DFT results

orthorhombic Mo2S3Te (space group Pmm2, orthorhombic), Fe_Mo (site 4 of 4), 1-in-8 replacement; vdW-DF-C09 (remark: doubtful: it includes the strain energy of another functional's geometry); substitution energy: 2.80 eV
orthorhombic HfPd8Al2 (space group Immm, orthorhombic); hybrid DFT (HSE06); density of states within about 0.4 eV of the Fermi level: 0.260 states/eV per atom
tetragonal Nb5Se2 (space group I4/mmm, tetragonal), two-dimensional crystal, 2-layer stack; DFT (r2SCAN); density of states within about 0.2 eV of the Fermi level: 0.700 states/eV per atom
Rb2IrO2F4 (space group C2/m); DFT (r2SCAN); lattice constant a: 10.21 Å; lattice constant b: 6.038 Å; lattice constant c: 4.786 Å
Hf3Si2, thin (101)-oriented layer, thickness: approx. 8 Å; vdW-DF3-opt2; density of states within about 0.2 eV of the Fermi level: 0.812 states/eV per atom
tetragonal Nb7V (space group I4/mmm, tetragonal); DFT (r2SCAN); density of states within about 0.4 eV of the Fermi level: 1.418 states/eV per atom
orthorhombic TaNb3Ru2 (space group Amm2, orthorhombic); MACE-MPA-0 (machine-learned potential); shear modulus (Hill average): 61.93 GPa; Young's modulus (Hill average): 171.1 GPa; highest zone-centre vibration of the computed cell: 242.6 cm⁻¹; energy of mixing from Ta2Ru and Nb2Ru in the I4/mmm structure: -6.089 meV/atom; Poisson's ratio (Hill average): 0.381; longitudinal speed of sound in a polycrystal: 5.409 km/s
orthorhombic BaMgAg (space group Pnma, orthorhombic), (001) facet, 17.9 Å thin film; DFT (PBEsol); work function: 2.32 eV
Ga6Al2NP7 (space group R3m), Se substituting for P (site 3 of 7), 1 in 21; r2SCAN+D4; substitution energy: 0.50 eV
rhombohedral CaTiO3 (space group R-3, rhombohedral), (10-11) facet, 4.4 Å thin film; DFT (PBEsol); surface energy: 0.94 J/m²
cubic K2NbSnO6 (space group Fm-3m, cubic), Bi_Nb, 1-in-4 replacement; DFT (r2SCAN); substitution energy: 8.19 eV
tetragonal NbAgIn2 (space group P4/mmm, tetragonal), Cu_Ag, 1-in-8 replacement; r2SCAN+D3(BJ)-ATM; substitution energy: 0.07 eV
GaAl5P4As2 (space group P3m1), Zn substituting for Al (site 1 of 5), 5% Zn; DFT (r2SCAN) (remark: doubtful: the moment doesn't fit the electron count, so bands are partly filled on this k-mesh); net spin moment of the cell: 0.553 μB; largest spin moment on one atom: 0.056 μB
trigonal Tl2GeF6 (space group P-3m1, trigonal), (11-20) facet, 11.6 Å thin film; N12; theoretical band gap: 4.92 eV
cubic MgYIr4 (space group F-43m, cubic); DFT (LDA); formation energy: -0.51 eV per atom
Ti3MoIr2 (space group Cmmm), (100) surface, 8.7 Å film; DFT (PBEsol); density of states within about 0.2 eV of the Fermi level: 0.751 states/eV per atom
monoclinic HfSSe (space group C2/m, monoclinic), two-dimensional crystal, 3-layer stack; rVV10; ionization energy: 5.92 eV
hexagonal AuCu6Ga (space group P-6m2, hexagonal), neutral V_Cu (site 1 of 2), 24-site supercell, all Δμ = 0 relative to the elemental phases; DFT (LDA) (remark: doubtful: it includes the strain energy of another functional's geometry); formation energy: 1.34 eV
orthorhombic FeAg5PdCu2 (space group Fmm2, orthorhombic); MACE-MPA-0 (machine-learned potential); shear modulus (Hill average): 34.83 GPa; Young's modulus (Hill average): 93.76 GPa; highest zone-centre vibration of the computed cell: 196.8 cm⁻¹; energy of mixing from FePd6Cu2 and FeAg6Cu2 in the Fmmm structure: -19.81 meV/atom; Poisson's ratio (Hill average): 0.346; longitudinal speed of sound in a polycrystal: 3.917 km/s
monoclinic CdHgZn2Se4 (space group Pm, monoclinic); hybrid DFT (HSE06); theoretical band gap: 1.27 eV
Ta2VO6 (space group P-31m); PBEsol+U (remark: doubtful); hole mass (harmonic mean over directions): 3.645 m_e
monoclinic Ge7Si (space group Pm, monoclinic), Al_Ge (site 7 of 7), 1-in-28 replacement; hybrid DFT (HSE06); theoretical widest gap near the Fermi level: 0.365 eV; theoretical gap between filled and empty levels: 0.000 eV
hexagonal Ti5Rh3 (space group P6_3/mcm, hexagonal), neutral V_Rh, 32 atoms/cell; optPBE-vdW; density of states within about 0.4 eV of the Fermi level: 1.358 states/eV per atom
Zr2AsN, thin (110)-oriented layer, thickness ≈ 8 Å, indexed as {100} in the underlying cubic cell; AM05; work function: 3.35 eV
orthorhombic Pt6Cu5As (space group Immm, orthorhombic); SevenNet-0 (machine-learned potential); shear modulus (Hill average): 38.39 GPa; Young's modulus (Hill average): 107.6 GPa; Poisson's ratio (Hill average): 0.401; longitudinal speed of sound in a polycrystal: 3.896 km/s; transverse speed of sound in a polycrystal: 1.582 km/s; elastic Debye temperature: 220.8 K
trigonal V2Ru (space group P-3m1, trigonal), (0001) facet, 13.3 Å thin film; DFT (PBEsol); surface energy: 3.08 J/m²
tetragonal CdHgGeSiP4 (space group I-4, tetragonal); DFT (LDA); theoretical band gap: 0.96 eV
orthorhombic Au3Sn2 (space group Fdd2, orthorhombic); DFT (PBEsol); volume: 20.5 Å³ per atom
tetragonal Sr4PbS5 (space group I4/mmm, tetragonal), O_S (next to 6 Sr), 1-in-25 replacement; r2SCAN+rVV10; theoretical widest gap near the Fermi level: 1.657 eV; theoretical gap between filled and empty levels: 1.657 eV
orthorhombic BaAuGe2 (space group Cmcm, orthorhombic); TASK; density of states within about 0.2 eV of the Fermi level: 0.348 states/eV per atom
tetragonal Pt3Cu4 (space group I4/mmm, tetragonal), (101) facet, 8.2 Å thin film; optB88-vdW; work function: 5.17 eV
orthorhombic Mg2Zn3S4Se (space group Imm2, orthorhombic), (100) facet, 7.8 Å thin film; hybrid DFT (HSE06); surface energy: 0.47 J/m²